Simulation summary

1. Y2ZnSi3 (Imm2): the RPA on the bulk modulus (on r²SCAN's orbitals) random phase approximation (RPA) bulk modulus B 92 GPa
2. InBi (F-43m): r²SCAN+rVV10 ρ 7.10 g/cc, formation energy with respect to competing phases -39 meV atom⁻¹, crystal binding energy relative to isolated atoms 2.64 eV atom⁻¹, density of states at the Fermi level 0.02 per eV per atom